RPBE on r2SCAN+rVV10 geometries predicts that a short-circuited metal-insulator-metal stack (metal: Cu(111), insulator: wurtzite ZnO(0001)) (single-domain film of 8 cation layers, abrupt interfaces, fcc-Cu coherently strained to the film) (remark: the same calculation in HSE06 missed its lab check; sensitive to the k-mesh; a band edge is near the Fermi level in r2SCAN+rVV10, so carriers may spill into the film) has an electron barrier (interface that the polarization points away from) of -0.45 eV, an electron barrier (interface that the polarization points toward) of 0.02 eV, a hole barrier (interface that the polarization points away from) of 1.36 eV and a hole barrier (interface that the polarization points toward) of 0.89 eV. PBEsol with a finer k-mesh on r2SCAN+rVV10 geometries gives (001)-oriented polar orthorhombic Hf₀.₅Zr₀.₅O₂ (space group Pca2_1) between short-circuited nitrogen-terminated VN(111) electrodes (cation-ordered monodomain film of 8 cation layers, rocksalt VN electrodes strained to the film lattice, sharp interfaces, P relative to cubic fluorite) (remark: the same calculation in HSE06 missed its lab check; an electrode reconstructed; sensitive to spin) an electron barrier (interface that the polarization points away from) of 1.53 eV, an electron barrier (interface that the polarization points toward) of 2.95 eV and a hole barrier (interface that the polarization points toward) of 1.15 eV.